{"compound": "(11-20) hexagonal Pt3Zr5C surface", "space_group": "No. 193", "method": "r²SCAN", "work function [eV]": 4.15}
{"compound": "cubic CrTe2 (chromium ditelluride)", "space_group": "No. 205", "system": "(100)-oriented surface", "method": "r²SCAN", "work function [eV]": 4.81}
{"compound": "hexagonal Ti3SiC2 (titanium silicon carbide)", "space_group": "No. 194", "system": "(10-12)-oriented surface", "method": "r²SCAN", "work function [eV]": 3.49, "experiment": "Ti3SiC2 (P63/mmc): work function = 5.07 eV"}
{"compound": "V4Rh", "space_group": "C2/m", "system": "(110) surface", "method": "r²SCAN", "work function [eV]": 4.18}
{"compound": "(212) tetragonal Pt2PdMn surface", "space_group": "No. 123", "method": "r²SCAN", "work function [eV]": 4.80}
{"compound": "(100) cubic InZnSc surface", "space_group": "No. 216", "method": "r²SCAN", "work function [eV]": 3.93}
{"compound": "Cu2AuSn", "space_group": "Pmmn", "system": "(201) surface", "method": "GGA-PBEsol", "work function [eV]": 4.53}
{"compound": "(111) cubic Zn2CuRh surface", "space_group": "No. 225", "method": "r²SCAN", "work function [eV]": 4.43}
{"compound": "Nb2Fe", "space_group": "I4/mmm", "system": "(211) surface", "method": "r²SCAN", "work function [eV]": 3.69}
{"compound": "(001) orthorhombic Ni4Ti7SiB12 surface", "space_group": "No. 47", "system": "without spin polarization", "method": "r²SCAN", "work function [eV]": 5.33}
{"compound": "(021) orthorhombic In2CdPt surface", "space_group": "No. 63", "method": "r²SCAN", "work function [eV]": 3.93}
{"compound": "GdTi4Fe5", "space_group": "P4/m", "system": "(132) surface", "method": "r²SCAN", "work function [eV]": 3.38}
{"compound": "(10-12) hexagonal Pd3CoAs2 surface", "space_group": "No. 189", "system": "without spin polarization", "method": "r²SCAN", "work function [eV]": 4.70}
{"compound": "Mo2O3", "space_group": "R-3c", "system": "(01-12) surface", "method": "r²SCAN", "work function [eV]": 3.94}
{"compound": "(112) tetragonal Mn2Cr3 surface", "space_group": "No. 139", "method": "r²SCAN+rVV10", "work function [eV]": 4.13}
{"compound": "(001) tetragonal Co2LaB2 surface", "space_group": "No. 139", "system": "without spin polarization", "method": "r²SCAN", "work function [eV]": 1.94}